First-principles data

With rVV10, we obtain for NbTe₃Se₈ (space group C2/m) a density of states within about 0.4 eV of the Fermi energy of 0.419 states/eV per atom, a G_VRH of 17.06 GPa, a Hill-averaged Young's modulus of 44.01 GPa, a highest Γ-point phonon frequency of the simulation cell of 201.8 cm⁻¹, a Poisson's ratio (Voigt–Reuss–Hill average) of 0.290 and a polycrystalline longitudinal sound velocity of 3.215 km/s. Calculations on Li2Ga2S3Se (space group C2) with r2SCAN yield an effective mass of electrons of 0.35 m₀. Calculations on rock-salt yttrium nitride (+1.5% biaxial strain in the (001) plane, other dimensions held) with vdW-DF yield a minimum optical phonon frequency ω_min at the Γ point (imaginary modes negative) of 149.1 cm⁻¹. Calculations on Ba₂HfZrO₆ (space group Fm-3m) (at 5 GPa) with r2SCAN yield a calculated bandgap of 3.98 eV. With PBEsol, we obtain for Ti₆AlSb₂ (space group P-62m) (on the lattice of Ti6SnSb2) (remark: doubtful) a phonon-limited basal-plane resistivity at 300 K of 147.4 μΩ cm, a phonon contribution to the c-axis resistivity at 300 K of 34.53 μΩ cm, an electron-phonon coupling strength λ of 0.193 and a mean free path le of conduction electrons at 300 K of 5.129 nm. With r²SCAN-L, we obtain for Cu3Ga (space group Fm-3m) a calculated bandgap of 0.00 eV. Calculations on KRb₂TlCl₆ (space group R-3) with HISS yield a polycrystalline shear wave velocity of 1.205 km/s and a Debye temperature from elastic constants of 126.1 K. Calculations on GeV₂S₄Se₂ (space group P-3m1) with vdW-DF2 yield an atomic volume of 21.8 Å³ per atom. With r2SCAN, we obtain for Ga2Al3N5 (space group Imm2) a formation energy of -1.27 eV atom⁻¹. Calculations on ordered FrCl₀.₂₅Br₀.₇₅ (space group Pm-3m) with optB88-vdW yield an atomic volume of 48.6 Å³ per atom. With MACE-MPA-0 (machine-learned potential), we obtain for Ba₂SnNbO₆ (space group Fm-3m) a compression modulus of 84 GPa. With HSE06, we obtain for SrAuSi (space group Pmma) a calculated bandgap of 0.00 eV. With MACE-MPA-0 (machine-learned potential), we obtain for HfNb₃Se₆ (space group R-3) an elastic stiffness c44 of 32.13 GPa, a Poisson's ratio (Voigt–Reuss–Hill average) of 0.258, a polycrystalline longitudinal sound velocity of 3.564 km/s, a polycrystalline shear wave velocity of 2.034 km/s and a Debye temperature from elastic constants of 231.8 K. With GAM, we obtain for InGa₂N₃ (space group Imm2) (+2% biaxial strain in the (100) plane) an energy difference ΔE with respect to the unstrained lattice of 9.680 meV atom⁻¹ and a mean in-plane stress σ∥ (positive = tensile) of 5.805 GPa. Calculations on beta-TaNO (+1% biaxial strain in the (001) plane) with r2SCAN yield an energy difference ΔE with respect to the unstrained lattice of 3.721 meV atom⁻¹ and a mean in-plane stress σ∥ (positive = tensile) of 5.497 GPa. With PET-MAD-S 1.6 (machine-learned potential), we obtain for Na₅H₄F (space group R-3m) a G_VRH of 23.38 GPa, a Hill-averaged Young's modulus of 53.20 GPa, an elastic stiffness c11 of 56.15 GPa, an elastic stiffness c12 of 8.45 GPa, an elastic stiffness c13 of 8.70 GPa and an elastic stiffness c33 of 56.21 GPa. With r²SCAN+D3(BJ)-ATM, we obtain for ZnCdHfO4 (space group Amm2) a formation energy of -2.33 eV atom⁻¹. Calculations on CaPb₂SnTe₄ (space group P4/mmm) (on the lattice of SrPb2SnTe4) with HSE06 yield a calculated bandgap of 1.16 eV. Calculations on PbGe (space group P3m1) with HSE06 yield a density of states within about 0.2 eV of the Fermi energy of 0.086 states/eV per atom. Calculations on IrNi₂GaB (space group P4/mmm) with OFR2 yield a density of states within about 0.2 eV of the Fermi energy of 0.529 states/eV per atom. Calculations on ZrSn₂Se₆ (space group R-3) (on the lattice of TiSn2Se6) with HSE06+D3(BJ) (remark: doubtful) yield a calculated bandgap of 0.57 eV. With PBEsol+D3(BJ), we obtain for LiSrP (space group P-6m2) a calculated bandgap of 0.74 eV. Calculations on SiCl₃ (space group R-3) (at 6 GPa) with optPBE-vdW yield an atomic volume of 22.4 Å³ per atom. With optB88-vdW, we obtain for FrMgI₃ (space group P6₃/mmc) an atomic volume of 41.1 Å³ per atom.